Calculated properties

Crystal, System, Functional, Remark, Result
bare Co(0001), "Cl atom (bonded to 3 Co of the surface) of the adsorbed product of the step MoO2Cl2 → MoO2Cl* + Cl*, coverage 1.19 per nm²", r²SCAN ΔSCF on r²SCAN+rVV10 geometries, "its lab check passed, but had no case like this; the product may have lower forms", "Cl 2p3/2 binding energy (referenced to the Fermi level, calibrated to one measured line) 198.61 eV"
"Ru(0001)-p(2×2)-O (θ = 1/4, hcp sites)", "Cl atom (bonded to 3 Ru of the surface; one of 2 alike) of reacted WCl6 (split into Cl4W (on O and Ru) and 2 × Cl (on Ru)), coverage 0.99 per nm²", PBEsol ΔSCF on r²SCAN+rVV10 geometries, "its lab check passed, but had no case like this; other products may be lower", "Cl 2p3/2 binding energy (referenced to the Fermi level, calibrated to one measured line) 198.52 eV"
clean (110) surface of tantalum, "Cl atom (in Cl3Ta; bonded to Ta, and to 3 Ta of the surface; one of 2 alike) of reacted TaCl5 (split into Cl3Ta (on Ta) and 2 × Cl (on Ta)), coverage 0.81 per nm²", r²SCAN ΔSCF on r²SCAN+rVV10 geometries, "its lab check passed, but had no case like this; other products may be lower", "Cl 2p3/2 binding energy (referenced to the Fermi level, calibrated to one measured line) 200.21 eV"
clean α-Al₂O₃(0001), "Cl atom (bonded to Al of the surface) of intact adsorbed SnCl4, coverage 0.73 per nm²", PBEsol ΔSCF on r²SCAN+rVV10 geometries, "its lab check passed, but had no case like this; partly dissociated, with a bond stretched by over 18%; at best metastable, as a reacted form is lower", "Cl 2p3/2 BE (vs. E_vac of the adsorbate-free surface, one-point calibration to experiment) 203.84 eV"
clean (111)-oriented Cu₂O surface, "Cl atom (in CH3AlCl; bonded to Al, and to Cu of the surface) of reacted AlMe2Cl (split into CH3AlCl (on Cu and O) and CH3O (with O from the slab, with no bond to the surface)), coverage 0.81 per nm²", HSE06 ΔSCF on r²SCAN+rVV10 geometries, "its lab check passed, but had no case like this; another termination may be more stable; the surface is metastable, as it has a lower form; other products may be lower", "Cl 2p3/2 BE (vs. E_vac of the adsorbate-free surface, one-point calibration to experiment) 204.92 eV"
clean (110) surface of tungsten, "Cl atom (bonded to 3 W of the surface) of the adsorbed product of the step SiCl4 → SiCl3* + Cl*, coverage 0.88 per nm²", r²SCAN ΔSCF on r²SCAN+rVV10 geometries, "its lab check passed, but had no case like this; the product may have lower forms", "Cl 2p3/2 binding energy (referenced to the Fermi level, calibrated to one measured line) 199.53 eV"
SiO₂/Si₀.₇₅Ge₀.₂₅(110) strained to Si, added Cl atom (bonded to 1 Si at 2.03 Å; 2.4 Å into the amorphous SiO2 from the interface) at a Si dangling bond (backed by two O and one Si) with added Cl (charge 0; 1.8 Å into the amorphous SiO2 from the interface) in a stack, r²SCAN ΔSCF on HSE06 geometries, atoms' shifts narrowly missed their lab check; one small model of the interface, Cl 2p3/2 BE referenced to the Si₀.₇₅Ge₀.₂₅ VBM (calibrated to a single experimental peak) 199.28 eV
β-Si3N4(0001) with 6.0 NH2 and 6.0 NH per nm², "Cl atom (in Cl5H5HfN3Si2; bonded to Si; Cl-Si 2.04 Å; one of 4 alike) of the adsorbed product of the step Hf-N-H* + Si2Cl6 → Hf-N-Si(SiCl3)Cl2* + HCl (earlier: HfCl4 binds at N-H and loses Cl as HCl, then NH3 replaces the grafted group's Cl with NH2, releasing HCl (three times); SiCl3 = trichlorosilyl), coverage 0.67 per nm²", r²SCAN ΔSCF on r²SCAN+rVV10 geometries, "its lab check passed, but had no case like this; the product may have lower forms", "Cl 2p3/2 BE (vs. E_vac of the adsorbate-free surface, one-point calibration to experiment) 203.37 eV"
"Si₀.₅Ge₀.₅(100) passivated with OH on the Si end and H on the Ge end of every dimer, switching sides from one dimer to the next in the row", "Cl atom (bonded to H and 3 F) of intact adsorbed ClF3, coverage 0.82 per nm²", r²SCAN ΔSCF on r²SCAN+rVV10 geometries, "one random arrangement of the alloy; at best metastable, as a reacted form is lower; less sure, as electrons probably drifted into a level that the hole pulls down", "Cl 2p3/2 BE (vs. E_vac of the adsorbate-free surface, one-point calibration to experiment) 206.32 eV"
clean (100)-oriented TiN surface, "Cl atom (bonded to Al, and to Ti of the surface; one of 2 alike) of intact adsorbed AlMeCl2, coverage 0.86 per nm²", PBEsol ΔSCF on r²SCAN+rVV10 geometries, "its lab check passed, but had no case like this", "Cl 2p3/2 binding energy (referenced to the Fermi level, calibrated to one measured line) 199.99 eV"
pristine (-111) facet of m-HfO₂, "Cl atom (in Cl3Si; bonded to Si, and to Hf of the surface) of the adsorbed product of the step SiCl4 → SiCl3* + Cl*, coverage 0.76 per nm²", PBEsol ΔSCF on r²SCAN+rVV10 geometries, "its lab check passed, but had no case like this; the product may have lower forms", "Cl 2p3/2 BE (vs. E_vac of the adsorbate-free surface, one-point calibration to experiment) 205.57 eV"
(010)-oriented monoclinic ZrO₂ between two (001)-oriented TiN electrodes with O added at an areal density of 5.5 nm⁻², added Cl atom (bonded to 1 Ti at 2.48 Å and 2 Zr at 2.57 to 2.74 Å; 2.3 Å into the monoclinic ZrO2(010) from the electrode's outer plane) at interstitial Cl (2.3 Å into the monoclinic ZrO2(010) from the electrode's outer plane) in a stack, LAK ΔSCF on r²SCAN geometries, atoms' shifts narrowly missed their lab check; one small model of the interface; the oxide's binding energies are probably too high, "Cl 2p3/2 BE (vs. EF, calibrated to one measured line) 198.70 eV"
"fluorinated anatase TiO₂(101), with 5.2 terminal F and 5.2 bridging F per nm²", "Cl atom (in Cl2MoO2; bonded to Mo; one of 2 alike) of reacted MoO2Cl2 (turned into Cl2FMoO2 (with F from the slab, on F and Ti)), coverage 0.86 per nm²", HSE06 ΔSCF on r²SCAN+rVV10 geometries, "its lab check passed, but had no case like this; other products may be lower", "Cl 2p3/2 BE (vs. E_vac of the adsorbate-free surface, one-point calibration to experiment) 205.60 eV"
clean (110)-oriented InP surface, "Cl atom (in Cl3Ti; bonded to Ti; one of 3 alike) of the adsorbed product of the step TiCl4 → TiCl3* + Cl*, coverage 0.68 per nm²", HSE06 ΔSCF on r²SCAN+rVV10 geometries, "its lab check passed, but had no case like this; the product may have lower forms", "Cl 2p3/2 BE (vs. E_vac of the adsorbate-free surface, one-point calibration to experiment) 204.50 eV"
"Si(100)-(2×1) with two Br atoms per dimer, one at each end", "Cl atom (in Cl2MoO2; bonded to Mo; one of 2 alike) of reacted MoO2Cl2 (turned into BrCl2MoO2 (with Br from the slab, on Si)), coverage 0.85 per nm²", HSE06 ΔSCF on r²SCAN+rVV10 geometries, "its lab check passed, but had no case like this; other products may be lower; less sure, as electrons probably drifted into a level that the hole pulls down", "Cl 2p3/2 BE (vs. E_vac of the adsorbate-free surface, one-point calibration to experiment) 203.64 eV"
clean (111) surface of rhodium, "Cl atom (bonded to 3 Rh of the surface; one of 2 alike) of reacted GaCl3 (split into ClGa (on Rh) and 2 × Cl (on Rh)), coverage 1.01 per nm²", PBEsol ΔSCF on r²SCAN+rVV10 geometries, "its lab check passed, but had no case like this; other products may be lower", "Cl 2p3/2 binding energy (referenced to the Fermi level, calibrated to one measured line) 198.75 eV"
clean (110)-oriented In₀.₅Ga₀.₅As surface, "Cl atom (bonded to Cl, and to Ga of the surface) of intact adsorbed Cl2, coverage 0.69 per nm²", HSE06 ΔSCF on r²SCAN+rVV10 geometries, "its lab check passed, but had no case like this; the alloy is an ordered stand-in; at best metastable, as a reacted form is lower; less sure, as electrons probably drifted into a level that the hole pulls down", "Cl 2p3/2 BE (vs. E_vac of the adsorbate-free surface, one-point calibration to experiment) 203.91 eV"
clean (100) surface of copper, "Cl atom (bonded to Mo, and to 2 Cu of the surface) of intact adsorbed MoO2Cl2, coverage 0.99 per nm²", PBEsol ΔSCF on r²SCAN+rVV10 geometries, "its lab check passed, but had no case like this; at best metastable, as a reacted form is lower", "Cl 2p3/2 binding energy (referenced to the Fermi level, calibrated to one measured line) 198.47 eV"
α-cristobalite SiO₂(101) surface with 4.9 Cl atoms per nm², "surface Cl atom (bonded to Al of the adsorbate; 1.4 Å above the adsorbate-free surface's top heavy atom) beside reacted AlMe3 (split into C2H6AlCl (with Cl from the slab, with no bond to the surface) and CH3 (on Si)), coverage 0.61 per nm²", r²SCAN ΔSCF on r²SCAN+rVV10 geometries, "its lab check passed, but had no case like this; other products may be lower", "Cl 2p3/2 BE (vs. E_vac of the adsorbate-free surface, one-point calibration to experiment) 204.39 eV"
"bare θ-TaN(0001), ending in Ta", "Cl atom (in ClMo; bonded to Mo, and to 3 Ta of the surface) of reacted MoO2Cl2 (split into ClMo (on Ta), 2 × O (on Ta) and Cl (on Ta)), coverage 1.12 per nm²", PBEsol ΔSCF on r²SCAN+rVV10 geometries, "its lab check passed, but had no case like this; the surface is metastable, as it has a lower form; other products may be lower", "Cl 2p3/2 binding energy (referenced to the Fermi level, calibrated to one measured line) 200.63 eV"
clean (10-10)-oriented GaN surface, "Cl atom (bonded to Si; Cl-Si 2.09 Å; one of 2 alike) of intact adsorbed Si2Cl6, coverage 1.01 per nm²", PBEsol ΔSCF on r²SCAN+rVV10 geometries, "its lab check passed, but had no case like this; partly dissociated, with a bond stretched by over 18%; at best metastable, as a reacted form is lower", "Cl 2p3/2 BE (vs. E_vac of the adsorbate-free surface, one-point calibration to experiment) 204.60 eV"